Y3CTe in Cmcm, Hf(Y) (14-fold site), 1 in 18 by GGA-PBEsol => density of electronic states g(E) within roughly 0.4 eV on either side of the Fermi level 0.741 states/eV per atom
PdAgZnIn in F-43m, Au(Zn), 1 in 8 by r²SCAN => density of electronic states g(E) within roughly 0.4 eV on either side of the Fermi level 0.280 states/eV per atom